Computed values

Within r2SCAN, velikite (Cu₂HgSnS₄) (uniaxial [100] strain of -4.5%, laterally clamped) is found to have a strain energy Es of 13.53 meV/atom and a stress along the uniaxial loading direction (positive for tension) of -4.394 GPa.

Within r2SCAN, Zr4Ta2SiC4 (C2/m) (at 2 GPa) is found to have a cell volume per atom of 14 Å^3/atom.